DFT results

Q: What does DFT (PBEsol) give for the band of the O-H stretch of hydrogen-bonded OH bonded to Si (the higher in wavenumber of 2 such; one mode per cell) at the reacting site after the step O-H* + SiMe3(NMe2) → O-SiMe3* + HNMe2 on α-quartz SiO2(0001) with 9.7 geminal silanols per nm² (1.4 nm² cell) (remark: such values missed their lab check in r2SCAN+rVV10; the product may have lower forms)?
A: The harmonic wavenumber is 3233 cm-1.

Task: estimate the DFT (r2SCAN) result for carbon at the oxygen position (CO) in o-HfO₂ (Pca2₁) (charge +3, at a 4-fold site of O, C1 symmetry, local vibrational mode: the highest of 2) (remark: its lab check passed, but had no case like this).
Answer: harmonic wavenumber 1050 cm-1, harmonic wavenumber (¹³C in place of ¹²C at the defect's C) 1026 cm-1 and harmonic wavenumber (¹⁸O in place of ¹⁶O at an O 1.40 Å from the defect's C) 1036 cm-1

Task: estimate the r2SCAN+rVV10 result for the band of the antisymmetric Ge-H stretch of GeH3 bonded to Si (one mode per cell) at the reacting site after the step Ge2H6(g) → GeH3* + GeH3* (at two bonded surface atoms (bare Si and bare Ge)) on otherwise H-terminated Si(110) (1.3 nm² per periodic cell) (remark: the product may have lower forms).
Answer: harmonic wavenumber 2125 cm-1, anharmonic wavenumber (Morse estimate) 2047 cm-1 and harmonic wavenumber with D in place of H 1515 cm-1

Q: What does rev-vdW-DF2 give for the band of the torsion of NH2 bonded to Hf (2 modes per cell) at the reacting site after the step N-H* + N-Hf(NH2)3* → (N)2Hf(NH2)2* + NH3 (earlier: HfCl4 binds at N-H and loses Cl as HCl, then NH3 replaces the grafted group's Cl with NH2, releasing HCl (three times)) on (0001) surface of β-Si₃N₄ bearing 6.0 NH₂ and 6.0 NH per square nanometer (1.5 nm² per periodic cell) (remark: such values missed their lab check in r2SCAN+rVV10; the product may have lower forms; less sure, as it couples to atoms that were held)?
A: The harmonic wavenumber (intensity-weighted mean) is 410 cm-1.

Q: What does RPBE at r2SCAN's lattice give for the gallium–hydrogen complex (Ga_{Al}–Hᵢ) in θ-Al₂O₃ (C2/m) (charge +1, C1 symmetry, local vibrational mode: the highest of 3, mainly a stretch of O-H) (remark: rough, as the stretch pulls hard on its neighbours)?
A: The harmonic wavenumber (100-site cell, one k-point) is 1742 cm-1.

Q: What does r2SCAN+rVV10 give for the band of the bend of CH bonded to two C and Ru (mixed with the C-C stretch of CH bonded to two C and Ru; the highest in wavenumber of 6 such; 2 modes per cell) at the reacting site after the step RuCp2 → Ru(C5H5)* + C5H5* on bare Ta(110) (1.2 nm² cell) (remark: such values missed their lab check in r2SCAN+rVV10; the product may have lower forms)?
A: The harmonic wavenumber (intensity-weighted mean) is 1445 cm-1 and the harmonic wavenumber with D in place of H is 1327 cm-1.

Task: estimate the DFT (r2SCAN) result for the sulfur–zinc complex (SO–ZnGa) in β-Ga₂O₃ (C2/m) (charge +3, at a 6-fold site of Ga and a 4-fold site of O, C1 but nearly Cs symmetry, local vibrational mode: the highest of 2) (remark: its lab check passed, but had no case like this).
Answer: harmonic wavenumber 906 cm-1 and harmonic wavenumber (³⁴S in place of ³²S at the defect's S) 900 cm-1

Task: estimate the r2SCAN+rVV10 result for the band of the skeletal bend at CH bonded to two C and two Ru (mixed with the skeletal bend at CH bonded to two C and Ru; Ru-C stretch of CH bonded to two C and Ru; one mode per cell) at the reacting site before the step C5H5* → C5H4* + H* (earlier: Cp is adsorbed alone) on bare Ru(0001) (1.0 nm² cell) (remark: such values missed their lab check in r2SCAN+rVV10).
Answer: harmonic wavenumber 601 cm-1 and harmonic wavenumber with D in place of H 508 cm-1

Task: estimate the DFT (r2SCAN) result for the boron–calcium complex (BGa–CaGa) in α-GaN (charge -1, Cs symmetry, further mode above the host's phonon bands: the only one, largest on an N with 3 Ga and 1 Ca as neighbours) (remark: the structure may be metastable in r2SCAN).
Answer: harmonic wavenumber 762 cm-1

Task: estimate the rev-vdW-DF2 result for the band of the Si-H stretch of SiH2 bonded to two O (the lower in wavenumber of 2 such; one mode per cell) at the reacting site after the step O-H* + O-SiH3* → (O)2SiH2* + H2 (earlier: SiH3(NiPr2) binds at O-H and loses NiPr2 as HNiPr2) on amorphous InGaZnO₄ slab bearing 6.9 OH per square nanometer of surface (1.2 nm² per periodic cell) (remark: such values missed their lab check in r2SCAN+rVV10; one small patch, and a learned potential made the glass; the product may have lower forms).
Answer: harmonic wavenumber 2045 cm-1